Calculated properties

DFT-PBEsol predicts that a single Mo adatom on the Ru(0001) surface alloy with 25 at.% Al in the outermost layer (remark: the added element's arrangement is assumed) has an adatom–Ru bond length (shortest) at the lowest-barrier diffusion transition state of 2.18 Å, a height h at the TS of the most favorable hop, above the top atom of the clean surface of 1.51 Å, a q_Bader at the saddle point of the easiest hop of 0.04 e and a magnitude of the adatom's Hirshfeld spin moment at the transition state of the lowest-barrier hop of 0.00 μ_B.